HSE gives the complex formed by a substitutional As impurity at the Si site and an interstitial H atom in α-quartz SiO2 (P3_221, trigonal) (spin-1/2 center with charge -1 and roughly C1 symmetry) (remark: this charge is never the stable one) a N↑ − N↓ summed over all As atoms of 0.68 electrons, a N↑ − N↓ summed over all H atoms of 0.02 electrons, a N↑ − N↓ summed over all O atoms of 0.29 electrons and a N↑ − N↓ summed over all Si atoms of 0.02 electrons.

r²SCAN on HSE06 geometries predicts that a Ga monovacancy in GaAs (q = 0, S = 3/2, approximately C_3v symmetry) has a N↑ − N↓ summed over all As atoms of 2.60 electrons and a N↑ − N↓ summed over all Ga atoms of 0.40 electrons.

DD-PBE0 on HSE06 geometries predicts that the complex formed by a substitutional As impurity at the Si site and a substitutional N impurity at the C site in 4H-SiC (P6_3mc, hexagonal) (4H, charge state +1, S = 1/2, hexagonal C and quasi-cubic Si sites, approximately Cs symmetry) has a N↑ − N↓ summed over all As atoms of 0.37 electrons, a N↑ − N↓ summed over all C atoms of 0.24 electrons, a N↑ − N↓ summed over all N atoms of 0.24 electrons and a N↑ − N↓ summed over all Si atoms of 0.15 electrons.

PBEsol on HSE06 geometries predicts that As on N's site in beta-Si3N4 (P63/m) (charge -1, spin 1/2, on the N site with 3 Si at a mean 1.74 Å, about C1 symmetry) (remark: this charge is never the stable one) has a N↑ − N↓ summed over all As atoms of 0.01 electrons, a N↑ − N↓ summed over all N atoms of 0.37 electrons and a N↑ − N↓ summed over all Si atoms of 0.62 electrons.

r²SCAN on HSE06 geometries gives the complex formed by a substitutional As atom and a substitutional Zn atom in Si (charge state 0, total spin 1/2, point group approx. Cs) a N↑ − N↓ summed over all As atoms of 0.00 electrons, a N↑ − N↓ summed over all Si atoms of 0.89 electrons and a N↑ − N↓ summed over all Zn atoms of 0.10 electrons.